{"formula": "rearranged form of bare monoclinic HfO2(001), then modified (added HCl: 0.9 per nm²)", "case": "recoil ejection of HfCl from the surface, kick along the outward normal to the group HfCl as a whole with ligands that it shared with its neighbours, which has 5 Hf-O and 1 Cl-Hf bonds to the surface and whose Hf lies 1.97 Å below the highest atom, 1.06 nm² cell at 0 K, one trajectory after a recoil of 18.75 eV, the departing fragment being the kicked atoms with any ligands that hung on them, less any that have broken away", "xc": "r2SCAN molecular dynamics", "F_max, restoring force on the departing fragment [eV/Å]": 6.00, "rise of the departing fragment at the greatest force [Å]": 2.73}
{"formula": "surface reaction CH₃CH₂OH* → CH₂CH₂OH* + H* on the (0001) face of ruthenium at an initial methylcyclopentadienyl (MeCp) coverage of 1.9 nm⁻²", "case": "surface cell area 1.59 nm²", "xc": "rev-vdW-DF2", "remark": "this method missed its lab check on clean surfaces' barriers; the clean surface's cell may differ in width", "transition-state energy relative to that on the clean surface, both referenced to the gas phase [eV]": 0.42}
{"formula": "alpha-quartz SiO₂", "sg": "P3₂21", "case": "K at an interstitial site adjacent to Si-site Sn, charge +1, atom: Sn with 4 O at 1.90 to 1.94 Å, part of the defect", "xc": "PBEsol ΔSCF on r2SCAN geometries", "remark": "such values missed their lab check, which had only other elements", "Sn 3d BE shift referenced to the tin-on-silicon defect with charge 0 [eV]": 1.02}
{"formula": "CoSi2", "sg": "Fm-3m", "case": "randomly placed Pt atoms on Co sites, 12.1 per 100 lattice sites, or 36% of the Co sites", "xc": "DFT (PBEsol)", "typical nearest-neighbor distance d(Pt–Pt) [Å]": 3.85, "typical d_NN(Pt→Co) [Å]": 3.83, "typical d_NN(Pt→Si) [Å]": 2.44, "typical nearest-neighbor distance d(Co–Co) [Å]": 3.79, "typical d_NN(Co→Si) [Å]": 2.28, "typical nearest-neighbor distance d(Si–Si) [Å]": 2.57}